Calculated properties

Na2Ba2UO2S4 (P-1, no. 2); PBEsol (remark: doubtful); electron effective mass: 6.43 m0
Ru2CuAl (P4/mmm, no. 123); r²SCAN; K_0: 232 GPa
Au3Cu2 (R-3m, no. 166); r²SCAN; E_f: 0.01 eV/atom
LaCuInGa2 (Imm2, no. 44); r²SCAN; D(E) averaged from about 0.2 eV below to about 0.2 eV above E_F: 0.276 states/eV per atom
CuNiO2 (R-3m, no. 166); r²SCAN; D(E) averaged from about 0.2 eV below to about 0.2 eV above E_F: 0.447 states/eV per atom; mean magnitude of the group velocity on the Fermi surface: 2.584 10⁵ m/s; spin polarization around the Fermi energy: 99.98 %; max. atomic spin moment m_s: 1.079 Bohr magnetons
Sn2NiF6 (P-3, no. 147), ferromagnetic order; rVV10; E_f: -2.19 eV/atom
ordered Ge0.5Sn0.25Si0.25O2 (Pmmm, no. 47), -1% uniaxial deformation along [001]; r²SCAN; hole effective mass (harmonic mean over directions): 1.442 m0; energy relative to the unstrained structure: 1.650 meV/atom; stress along the uniaxial loading direction (positive for tension): -4.958 GPa
C5H5N3O (P-1, no. 2); r2SCAN+D3(BJ) (remark: without LO-TO splitting); highest phonon wavenumber at q = 0 (without LO–TO splitting): 3589 cm^-1
ordered In0.875Al0.125Sb (Amm2, no. 38), -1% uniaxial deformation along [010]; HSE06; calculated electronic band gap: 0.50 eV
ordered Cd0.5Mg0.5Se0.75Te0.25 (P3m1, no. 156); PET-MAD-S 1.6 (machine-learned potential); elastic stiffness c44: 14.07 GPa; polycrystalline Poisson's ratio ν (Hill average): 0.342; polycrystalline longitudinal elastic wave velocity v_l: 3.807 km/s; transverse wave speed c_T in a polycrystalline solid: 1.865 km/s; Θ_D (elastic): 202.6 K
Sr2V2O7 (C2/m); PET-OMat-S (machine-learned potential) (remark: without LO-TO splitting); highest phonon wavenumber at q = 0 (without LO–TO splitting): 885 cm^-1
ordered Al0.625Ga0.375P0.5As0.5 (P1, no. 1), -1.5% uniaxial deformation along [100]; HSE06; D(E) averaged from about 0.4 eV below to about 0.4 eV above E_F: 0.203 states/eV per atom; energy relative to the unstrained structure: 0.748 meV/atom; stress along the uniaxial loading direction (positive for tension): -0.961 GPa
C12H8Br2AuN4 (P-1, no. 2); PET-OMat-S (machine-learned potential) (remark: doubtful: it includes the strain energy of another functional's geometry); E_f: 0.01 eV/atom
Hf5C4As (Immm); MACE-MPA-0 (machine-learned potential); isotropic shear modulus μ (Hill approximation): 134.9 GPa; E_Hill: 331.5 GPa; polycrystalline Poisson's ratio ν (Hill average): 0.228; polycrystalline longitudinal elastic wave velocity v_l: 5.623 km/s; transverse wave speed c_T in a polycrystalline solid: 3.337 km/s; Θ_D (elastic): 457.4 K
Au4Zn4Ge (I4/mmm, no. 139), constrained to the Au4Ag4Ge lattice; r²SCAN; calculated electronic band gap: 0.00 eV
Cu6Si2O7 (P2/c, no. 13); optB88-vdW; hole effective mass (harmonic mean over directions): 2.670 m0
HfPt2Al (Fm-3m); GW (G0W0 from PBEsol); D(E) averaged from about 0.2 eV below to about 0.2 eV above E_F: 0.510 states/eV per atom; mean magnitude of the group velocity on the Fermi surface: 6.668 10⁵ m/s
RbTaI6 (R-3m); LDA (remark: doubtful: the result may owe much to the strain of another method's geometry); hole effective mass (harmonic mean over directions): 1.411 m0
Mg2CuAlS4 (I-42m, no. 121); r²SCAN; electron effective mass: 0.25 m0
NiAu2 (Cmcm, no. 63); r²SCAN (remark: doubtful); D(E) averaged from about 0.4 eV below to about 0.4 eV above E_F: 1.090 states/eV per atom
Ta2WAl (P4/mmm, no. 123); PET-MAD-S 1.6 (machine-learned potential); E_f: -0.13 eV/atom
ordered Ca0.5Sr0.5O2 (C2/m, no. 12), at 12 GPa; TASK (remark: doubtful); electron effective mass: 1.03 m0
ZnGeN2 (R-3m, no. 166); HSE06 (remark: doubtful); calculated E_g^dir: 0.468 eV; vs experiment: ZnGeN2 (Pna21): band gap = 3.3 eV (approximate value)
ordered K0.5Na0.5Mg0.5Cd0.5Bi (Pmm2, no. 25); MACE-MPA-0 (machine-learned potential); average volume per atom: 32.7 Å^3/atom